Computed values

When TlNbO8P2 (P21/c) is calculated with r2SCAN meta-GGA, the effective mass of electrons is 5.30 mₑ. We ran r2SCAN meta-GGA on scheelite-type TcKO4 and found that its electron density-of-states effective mass is 3.3 mₑ, its conduction band effective density of states N_c at 300 K is 1.5e+20 per cm³, its splitting between the lowest and second-lowest conduction bands is 0.05 eV, its m_h* is 7.7 mₑ, its m_dh* is 16 mₑ and its valence-band effective DOS at 300 K is 1.6e+21 per cm³. We ran r2SCAN meta-GGA on MnKP (P4/nmm) and found that its electron density-of-states effective mass is 3.7 mₑ, its conduction band effective density of states N_c at 300 K is 1.8e+20 per cm³, its energy offset of the next same-spin conduction band is 0.00 eV, its m_h* is 0.85 mₑ, its m_dh* is 3.0 mₑ and its valence-band effective DOS at 300 K is 1.3e+20 per cm³. When Zr5Ga2Bi2 (Cmce) is calculated with r2SCAN meta-GGA, the n(Zr 4d) per atom summed over filled states is 3.1, the normalized first moment of the occupied Zr 4d projected density of states about E_F is -1.69 eV, the n(Ga 4s) per atom summed over filled states is 1.1, the normalized first moment of the occupied Ga 4s projected density of states about E_F is -6.68 eV, the n(Ga 4p) per atom summed over filled states is 2.5 and the normalized first moment of the occupied Ga 4p projected density of states about E_F is -2.19 eV. When Sn3IrRu2Mg3 (P-62m) is calculated with r2SCAN meta-GGA, the electric field gradient V_zz at Mg is -1.52 ×10²¹ V/m², the electric field gradient asymmetry η at the magnesium nucleus is 0.12, the modulus of the magnesium nuclear quadrupole coupling e²Qq/h is 7.32 MHz, the Mg NQR frequency ν_NQR (highest line) is 2.19 MHz, the electric field gradient V_zz at Ru is 4.36 ×10²¹ V/m² and the electric field gradient asymmetry η at the ruthenium nucleus is 0.00. We ran r²SCAN+rVV10 on Hf3Te4 (C2/m) and found that its single-crystal elastic constant C46 is 9.3 GPa. We ran r2SCAN meta-GGA on ScPdSr2O6 (P21/c) and found that its magnetization is 0.092 T and its spin polarization at the Fermi level is -94 %. When CuGd2KS4 (Cmcm) is calculated with HSE06 hybrid DFT, the calculated VBM–CBM gap is 1.92 eV.